Computed values

With DFT (r2SCAN), we obtain for a Zn atom (bonded to 4 O at 1.97 to 1.99 Å) in a-InGaZnO4 (cooling rate 3 K/ps) (quenched, defect-free, sample ID 8) (remark: such values missed their lab check; a learned potential made the glass) a ⁶⁷Zn quadrupole coupling C_Q (eQV_zz/h) of -16.7 MHz and a quadrupole asymmetry parameter η of 0.47.
Calculations on a Zn atom (bonded to 4 O; 2.32 Å from the defect) at interstitial H (charge -1; as H on metal; nearest metals Ga at 1.5 Å, Zn at 2.2 Å, Zn at 2.3 Å, Zn at 2.9 Å and Zn at 3.4 Å) in Ga-Zn-O in the amorphous phase (Ga:Zn at. ratio 1:2) with LAK on r2SCAN geometries (remark: such values missed their lab check; a learned potential made the glass; usually not the lowest form at this charge; the sign means little, as η is near 1) yield a ⁶⁷Zn quadrupole coupling C_Q (eQV_zz/h) of 21.4 MHz.
With HSE06 on r2SCAN geometries, we obtain for a Zn atom (bonded to 3 O and 1 H; to 4 O without the defect; 1.77 Å from the defect) at an O vacancy holding two H (charge 0; as two H on metals; the missing O was bonded to 2 Ga and 1 Zn; nearest metals Ga at 1.7 Å, Zn at 1.9 Å, Ga at 2.9 Å, Zn at 3.4 Å and Zn at 3.6 Å) in Ga-Zn-O in the amorphous phase (Ga:Zn at. ratio 1:5) (remark: such values missed their lab check; a learned potential made the glass; includes a lasting rearrangement of the glass) a ⁶⁷Zn quadrupole coupling C_Q (eQV_zz/h) of 25.1 MHz.
With DFT (r2SCAN), we obtain for a Zn atom (bonded to 4 O; 3.12 Å from the defect) at an O vacancy (charge 0; the missing O was bonded to 1 In, 1 Ga and 1 Zn; nearest metals Ga at 1.6 Å, Zn at 1.7 Å, In at 2.3 Å, In at 3.0 Å and Zn at 3.1 Å) in non-crystalline In–Ga–Zn oxide with [In]:[Ga]:[Zn] = 4:2:3 (remark: such values missed their lab check; a learned potential made the glass; the sign means little, as η is near 1) a ⁶⁷Zn quadrupole coupling C_Q (eQV_zz/h) of 25.2 MHz and a quadrupole asymmetry parameter η of 0.92.
Calculations on a Zn atom (bonded to 4 O; 3.38 Å from the defect) at an O vacancy (charge 0; the missing O was bonded to 1 Ga and 2 Zn; nearest metals Ga at 1.5 Å, Zn at 1.7 Å, Zn at 1.7 Å, Zn at 3.4 Å and Zn at 3.4 Å) in non-crystalline In–Ga–Zn oxide with [In]:[Ga]:[Zn] = 1:1:4 with HSE06 on r2SCAN geometries (remark: such values missed their lab check; a learned potential made the glass; the sign means little, as η is near 1) yield a ⁶⁷Zn quadrupole coupling C_Q (eQV_zz/h) of 16.1 MHz.
Calculations on a Zn atom (bonded to 4 O; 3.19 Å from the defect) at an O vacancy holding one H (charge +1; as H on metal; the missing O was bonded to 1 In and 2 Ga; nearest metals Ga at 2.1 Å, Ga at 2.4 Å, In at 2.7 Å, Zn at 3.2 Å and Zn at 3.2 Å) in non-crystalline In–Ga–Zn oxide with [In]:[Ga]:[Zn] = 2:1:2 with HSE06 on r2SCAN geometries (remark: such values missed their lab check; a learned potential made the glass) yield a ⁶⁷Zn quadrupole coupling C_Q (eQV_zz/h) of -15.5 MHz.
With HSE06 on r2SCAN geometries, we obtain for a Zn atom (bonded to 4 O; 2.60 Å from the defect) at interstitial H (charge -1; as a hydroxyl; nearest metals Zn at 2.6 Å, In at 2.7 Å, In at 2.8 Å, Zn at 2.9 Å and Zn at 2.9 Å) in In-Zn-O in the amorphous phase (In:Zn at. ratio 1:3) (remark: such values missed their lab check; a learned potential made the glass; it may ionize in a larger cell; metals trap two of the electrons, and in HSE06 such forms are almost never as stable as charge +1) a ⁶⁷Zn quadrupole coupling C_Q (eQV_zz/h) of 10.4 MHz.
Calculations on a Zn atom (bonded to 5 O at 1.95 to 2.27 Å) in In-Zn-O in the amorphous phase (In:Zn at. ratio 1:1) (quenched, defect-free, sample ID 3) with HSE06 on r2SCAN geometries (remark: such values missed their lab check; a learned potential made the glass; the sign means little, as η is near 1) yield a ⁶⁷Zn quadrupole coupling C_Q (eQV_zz/h) of 19.5 MHz.
Calculations on a Zn atom (bonded to 4 O; 3.75 Å from the defect) at interstitial H (charge +1; as a hydroxyl; nearest metals Zn at 2.3 Å, Ga at 2.5 Å, In at 2.7 Å, Zn at 2.8 Å and Ga at 3.0 Å) in non-crystalline In–Ga–Zn oxide with [In]:[Ga]:[Zn] = 1:2:1 with DFT (r2SCAN) (remark: such values missed their lab check; a learned potential made the glass; includes a lasting rearrangement of the glass) yield a ⁶⁷Zn quadrupole coupling C_Q (eQV_zz/h) of 18.5 MHz and a quadrupole asymmetry parameter η of 0.51.
Calculations on a Zn atom (bonded to 4 O; 3.66 Å from the defect) at interstitial H (charge -1; as a hydroxyl; nearest metals Zn at 2.3 Å, Zn at 2.4 Å, Zn at 2.4 Å, Zn at 2.5 Å and In at 2.8 Å) in In-Zn-O in the amorphous phase (In:Zn at. ratio 1:5) with DFT (r2SCAN) (remark: such values missed their lab check; a learned potential made the glass; it may ionize in a larger cell; metals trap two of the electrons, and in HSE06 such forms are almost never as stable as charge +1) yield a ⁶⁷Zn quadrupole coupling C_Q (eQV_zz/h) of 28.6 MHz and a quadrupole asymmetry parameter η of 0.44.
Calculations on a Zn atom (bonded to 4 O; 3.77 Å from the defect) at an O vacancy (charge +2; the missing O was bonded to 2 Ga and 1 Zn; nearest metals Ga at 2.1 Å, Zn at 2.4 Å, Zn at 3.1 Å, Ga at 3.2 Å and Zn at 3.5 Å) in amorphous In-Ga-Zn oxide (In:Ga:Zn = 1:1:2) with LAK on r2SCAN geometries (remark: such values missed their lab check; a learned potential made the glass) yield a ⁶⁷Zn quadrupole coupling C_Q (eQV_zz/h) of 14.6 MHz.
Calculations on a Zn atom (bonded to 4 O and 1 H; to 5 O without the defect; 1.93 Å from the defect) at an O vacancy holding one H (charge -1; as H on metal; the missing O was bonded to 2 Ga and 2 Zn; nearest metals Ga at 1.4 Å, Ga at 1.7 Å, Ga at 2.1 Å, Ga at 3.0 Å and Ga at 3.6 Å) in Ga-Zn-O in the amorphous phase (Ga:Zn at. ratio 5:1) with LAK on r2SCAN geometries (remark: such values missed their lab check; a learned potential made the glass; metals trap two of the electrons, and in HSE06 such forms are almost never as stable as charge +1) yield a ⁶⁷Zn quadrupole coupling C_Q (eQV_zz/h) of -12.2 MHz.